Computed values

At the ωB97X-D3(BJ) level, gaseous SnCl3(OH)⁻ (doublet, anion of: trichloro(hydroxo)tin) shows a shortest Sn–Cl bond length (central atom to ligand) of 2.399 Å, a longest Sn(center)–Cl(ligand) distance of 2.528 Å, a Sn–O distance of 1.983 Å, a θ_min(Cl–Sn–Cl) of 101 deg, a maximum Cl-Sn-Cl angle of 155 deg and a smallest ∠(Cl–Sn–O) of 91 deg. At the PBE0-D3(BJ) level, gaseous SnCl3(O2CH) shows a shortest Sn-Cl bond length (center to ligand) of 2.292 Å, a longest Sn-Cl bond length, centre to ligand of 2.307 Å, a shortest Sn-O bond length (center to ligand) of 2.105 Å, a longest Sn-O bond length, centre to ligand of 2.305 Å, a q(Sn) of the central atom, IAO of 1.43 e and a net Bader charge on the Sn center of 2.20 e. At the PBE0-D3(BJ) level, gaseous SnCl3(NHiPr) shows a shortest Sn-Cl bond length (center to ligand) of 2.302 Å, a longest Sn-Cl bond length, centre to ligand of 2.320 Å, a r(Sn-N) between the central atom and the ligand of 1.995 Å, a q(Sn) of the central atom, IAO of 1.34 e and a net Bader charge on the Sn center of 2.08 e. At the PBE0-D3(BJ) level, gaseous SnCl4(OMe2) shows a shortest Sn-Cl bond length (center to ligand) of 2.308 Å, a longest Sn-Cl bond length, centre to ligand of 2.327 Å, a r(Sn-O) between the central atom and the ligand of 2.486 Å, a q(Sn) of the central atom, IAO of 1.30 e and a net Bader charge on the Sn center of 2.13 e. At the PBE0-D3(BJ) level, gaseous SnCl4(PMe3) shows a shortest Sn-Cl bond length (center to ligand) of 2.335 Å, a longest Sn-Cl bond length, centre to ligand of 2.368 Å, a r(Sn-P) between the central atom and the ligand of 2.616 Å, a q(Sn) of the central atom, IAO of 1.15 e and a net Bader charge on the Sn center of 2.00 e. At the PBE0-D3(BJ) level, gaseous SnCl3(OtBu) shows a shortest Sn-Cl bond length (center to ligand) of 2.290 Å, a longest Sn-Cl bond length, centre to ligand of 2.302 Å, a r(Sn-O) between the central atom and the ligand of 1.927 Å, a q(Sn) of the central atom, IAO of 1.43 e and a net Bader charge on the Sn center of 2.17 e.